crystal & functional & energy from the start [eV] \\
\hline
Si: silicon with 1 As added and 3 Si removed, in charge state −1, structure 64e0c0 & DFT-r2SCAN & -1.13 \\
SiC: 4H-SiC with 3 C added, in charge state +1, structure 923365 & PBEsol & -0.67 \\
Al2O3: α-Al2O3 with 1 C, 1 N and 1 O added, and 2 Al removed, in charge state −1, structure dc9c19 & DFT-r2SCAN & -0.48 \\
HfO2: monoclinic HfO2 with 1 N and 1 H added, structure 5d5b3f & PBEsol & -0.29 \\
ZrO2: monoclinic ZrO2 with 1 C and 2 Y added, and 2 Zr removed, structure 16ee52 & PBEsol & -0.90 \\
GaN: GaN with 2 N added, in charge state +1, structure 9b385c & PBEsol & -0.31 \\
Cu: the Cu(100) surface with 1 Cu and 2 Si added, structure f45df7 & DFT-r2SCAN & -0.19 \\
SiO2: α-quartz with 1 N, 2 Na and 2 H added, and 1 O removed, in charge state +1, structure 3708ce & PBEsol & 0.18 \\
InP: InP with 1 Mg, 1 P and 1 Zn added, and 2 In removed, in charge state −1, structure b64e3e & PBEsol & -0.37 \\
AlN: AlN with 2 B and 1 Si added, and 2 Al removed, in charge state +2, structure 24f4db & DFT-r2SCAN & -3.03 \\
TiN: the TiN(001) surface with 2 Cl and 1 H added, and 1 Ti removed, structure 2eeb20 & PBEsol & -0.79 \\
MoS2: monolayer MoS2 with 2 Mo and 1 Pd added, structure 516ae6 & PBEsol & 0.98 \\
CdTe: CdTe with 2 Cl added and 3 Te removed, in charge state +2, structure 8ec538 & PBEsol & 0.02 \\
BN: monolayer hexagonal BN with 1 Al and 4 C added, and 1 B removed, structure bc7719 & DFT-r2SCAN & -1.00 \\
MgO: MgO with 2 B and 1 N added, and 1 Mg and 1 O removed, in charge state +1, structure 0b2615 & PBEsol & -0.46 \\
C: diamond with 1 N, 2 Si and 1 H added, and 4 C removed, in charge state −1, structure 554f88 & PBEsol & 1.21 \\